DFT results

Rh_{Si} in 4H-silicon carbide in P63mc (at the 2b Wyckoff position with 4 C nearest neighbours, average distance 1.89 Å) was studied in r²SCAN (remark: the spin is unsure), where its local magnetic moment on the Rh atom in charge state -2, within its PAW sphere equals 1.31 Bohr magnetons.
The reaction GeH4 → GeH3* + H* on bare (100)-oriented Ge surface reconstructed into a p(2×2) pattern of tilted dimers (lateral cell area 1.28 nm², under 10 Pa of gas) was studied in transition-state theory on optB88-vdW//r2SCAN+rVV10 (remark: r2SCAN+rVV10 missed its lab check on sticking probabilities; a by-product's leaving isn't counted; a lower path may exist; the product can fall back, so it assumes a further step that takes 1 s), where its log10 of the site-normalised net rate (s⁻¹) at 150 °C, parallel reactions not considered equals -1.4, its log10 of the site-normalised net rate (s⁻¹) at 250 °C, parallel reactions not considered equals -0.8, its log10 of the site-normalised net rate (s⁻¹) at 350 °C, parallel reactions not considered equals -1.6 and its log10 of the site-normalised net rate (s⁻¹) at 450 °C, parallel reactions not considered equals -2.8.
Within transition-state theory with Eckart tunneling on r2SCAN-D4//ωB97X-D3(BJ), the gas-phase ligand exchange Si(CH3)3(N(CH3)2) + Si2H6 → SiH(CH3)3 + CH3N(CH3)SiH2SiH3 (remark: not checked against measurements) is found to have a log10(k∞/cm³ molecule⁻¹ s⁻¹) at 100 °C of -32.3, a log10(k∞/cm³ molecule⁻¹ s⁻¹) at 200 °C of -28.8, a log10(k∞/cm³ molecule⁻¹ s⁻¹) at 300 °C of -26.5 and a log10(k∞/cm³ molecule⁻¹ s⁻¹) at 400 °C of -24.9.
Cl on O's site in amorphous InGaZnO4 of low density (5.24 g/cm³) (at an O site originally bonded to Ga at 1.82 Å, Zn at 1.90 Å, In at 2.11 Å) was studied in DD-PBE0 (remark: a learned potential made the glass; not checked against measurements; one site in one model; the ion has left its site, so it's more like an interstitial near a neutral vacancy), where its E_CBM - E(+/-) equals 0.32 eV.
Within transition-state theory on r2SCAN+rVV10, the reaction O-[C3H9Si]* + Zr(NMe2)4 → O-Zr(NMe2)3* + [C3H9Si]NMe2 (Zr(NMe2)4 = tetrakis(dimethylamido)zirconium) at a full inhibitor layer of (dimethylamino)trimethylsilane (bound by SiMe3(NMe2) + H* → SiC3H9* + C2H7N; 3.0 per nm²), less one molecule per cell, on hydroxylated monoclinic ZrO2(-111), with 4.5 bridging OH per nm² (1.33 nm² cell, gas at 10 Pa) (remark: not checked against measurements; from a constrained structure, not a true saddle; the top may be a constrained point on the way into the layer; with estimated vibrations) is found to have a log10 of the site-normalised net rate (s⁻¹) at 150 °C, parallel reactions not considered of -10.8, a log10 of the site-normalised net rate (s⁻¹) at 250 °C, parallel reactions not considered of -10.0 and a log10 of the site-normalised net rate (s⁻¹) at 350 °C, parallel reactions not considered of -9.3.
Within r²SCAN, an In atom (neighbours O at 2.04, 2.08, 2.11 and 2.13 Å; nearest metal Ga at 3.24 Å; 5.83 Å from the defect) at an O vacancy (charge +1; the missing O was bonded to 1 In, 1 Ga and 1 Zn; nearest metals In at 2.2 Å, Ga at 2.5 Å, Zn at 2.6 Å, Zn at 2.7 Å and In at 3.4 Å) in amorphous In-Ga-Zn-O (In:Ga:Zn = 3:2:1) (remark: not checked against measurements; a learned potential made the glass; it may ionize in a larger cell; this method's Ga and In couplings were 30 to 70% too small in two measured radicals; the isotropic part lacks core polarization; this form is never the stable one in HSE06) is found to have an a_iso(¹¹⁵In) of 221 MHz, a ¹¹⁵In A-tensor principal value (smallest by absolute value) of 220 MHz, an intermediate-magnitude principal value of the ¹¹⁵In hyperfine tensor of 221 MHz and a largest-magnitude eigenvalue of the In-115 hyperfine matrix of 223 MHz.
the reaction Mo(N(CH3)2)3* → Mo(N(CH3)2)2* + N(CH3)2* on Mo/N-terminated β-Mo2N(001) was studied in harmonic transition-state theory on rev-vdW-DF2 (remark: this method missed its lab check on barriers; the program warned about an electronic state), where its decadic logarithm of the forward rate coefficient in s⁻¹ at 200 °C equals 4.4, its decadic logarithm of the forward rate coefficient in s⁻¹ at 300 °C equals 6.0, its decadic logarithm of the forward rate coefficient in s⁻¹ at 400 °C equals 7.1 and its log₁₀(k_−1/s⁻¹), reverse step, per site with θ = 1 for each reacting adsorbate, T = 300 °C equals 6.8.
As on Ti's site in cubic SrTiO3 in Pm-3m was studied in r²SCAN (remark: this charge state isn't settled), where its nearest-neighbour As–O distance, charge state -1 equals 1.92 Å and its As off-site displacement, q = -1 equals 0.10 Å.